Computed values

## amorphous Ga-Zn oxide (Ga:Zn = 5:1), O atom (bonded to 3 Ga; 2.60 Å from the defect) at an O vacancy (charge +2; the missing O was bonded to 3 Ga and 1 Zn; nearest metals Zn at 2.3 Å, Ga at 2.4 Å, Ga at 2.5 Å, Ga at 2.6 Å and Ga at 3.2 Å)
HSE06 on r2SCAN geometries results
remark: such values missed their lab check; a learned potential made the glass; includes a lasting rearrangement of the glass
¹⁷O quadrupolar coupling constant C_Q: 6.41 MHz

## α-cristobalite SiO2(101) with 4.9 single silanols per nm², band of the Si-O stretch of OH bonded to Si (2 modes per cell) at the reacting site after the step O-HfBr3* + NH3 → O-HfBr2(NH2)* + HBr (earlier: HfBr4 binds at O-H and loses Br as HBr), 1.6 nm² cell
DFT-PBEsol results
remark: not checked against measurements; another conformer than in r2SCAN+rVV10; the product may have lower forms; rough, from few k-points
in-plane infrared intensity I_x + I_y per cell: 230 km/mol

## TS3, Si-O scission of Si(OSiH3)2(OH)-OH (SiO2 cluster) by HF2⁻ + NH4⁺, aqueous, 3 further explicit waters, etchant at 1 mol/L, its parts already together, associative path; at this point: Si-O breaks
ωB97M-V/SMD//B3LYP-D4 results
Wiberg bond order between the central Si and the leaving O: 0.23
IAO partial charge of the central Si: 1.94 e
partial charge on the leaving oxygen from intrinsic atomic orbital analysis: -0.74 e

## reconstructed amorphous Al2O3 with OH, then OH replaced by F at 3.6 per nm², recoil ejection of AlF from the surface, 28.56 eV recoil along the outward surface normal applied to AlF as a unit, bridging ligands included, 4 Al-O and 1 F-Al surface bonds, Al 2.39 Å beneath the topmost atom, 1.11 nm² supercell, T = 0 K, single MD trajectory
r2SCAN molecular dynamics results
remark: a learned potential made the glass
surface-normal KE of AlF at 4.98 fs: 26.48 eV
surface-normal KE of AlF at 10.23 fs: 23.06 eV
surface-normal KE of AlF at 14.8 fs: 20.35 eV
surface-normal KE of AlF at 20.57 fs: 17.08 eV
surface-normal KE of AlF at 27.42 fs: 13.43 eV
surface-normal KE of AlF at 34.05 fs: 10.36 eV